hexagonal CaZnSn(20-23) slab (space group P63/mmc) by r²SCAN -> surface energy σ 0.82 J m⁻²
monoclinic Ga2Ti7O6(30-1) slab (space group C2/m) by r²SCAN -> surface energy σ 1.31 J m⁻²
orthorhombic BeSiAsP(101) slab (space group I212121) by r²SCAN -> surface energy σ 1.16 J m⁻²
chalcopyrite LiInSe2 (space group I-42d), (101) surface by r²SCAN -> surface energy σ 0.48 J m⁻²
tetragonal NdPt2In7(107) slab (space group I4/mmm) by r2SCAN+rVV10 -> surface energy σ 1.18 J m⁻²
half-Heusler ScAuSn(110) slab by r²SCAN -> surface energy σ 1.44 J m⁻²
orthorhombic perovskite NaUO3(101) slab by r²SCAN (remark: may be polar) -> surface energy σ 1.05 J m⁻²
orthorhombic InAsS3(010) slab (space group Cmc21) by r2SCAN+rVV10 -> surface energy σ 0.14 J m⁻²
cubic AlV2O4(101) slab (space group Fd-3m) by r²SCAN -> surface energy σ 2.22 J m⁻²
stannite Ag2ZnSnS4(001) slab by r²SCAN -> surface energy σ 0.38 J m⁻²
orthorhombic Mn2Pd3(011) slab (space group Cmmm) by r²SCAN -> surface energy σ 1.77 J m⁻²
monoclinic VO2(60-1) slab (space group C2) by r²SCAN -> surface energy σ 0.89 J m⁻²
monoclinic Al3BN4(010) slab (space group Cm) by r²SCAN -> surface energy σ 1.91 J m⁻²
monoclinic C4N4S3(011) slab (space group P21/m) by r2SCAN+rVV10 -> surface energy σ 0.16 J m⁻²
Mn5Ir (space group Cmmm), (001) surface by r²SCAN -> surface energy σ 2.06 J m⁻²
In2SbP (space group I-42d), (101) surface by r²SCAN -> surface energy σ 0.68 J m⁻²